Within optB88-vdW, the point defect Hf_Y (next to 2 C and 1 N) in Y8C3N (R-3m, rhombohedral) (3.12% Hf) is found to have an average DOS within approximately ±0.4 eV of the Fermi level of 0.812 states/eV per atom.
Within DFT-r2SCAN, Mg4La2PdPt (Amm2, orthorhombic) is found to have an average DOS within approximately ±0.4 eV of the Fermi level of 0.539 states/eV per atom, a shear modulus (VRH average) of 27.60 GPa, a VRH Young's modulus of 71.81 GPa, a mixing enthalpy with respect to Cmcm Mg2LaPd and Cmcm Mg2LaPt of 0.624 meV/atom, a ν (Hill average) of 0.301 and a speed of sound (longitudinal, polycrystalline) of 4.038 km s⁻¹.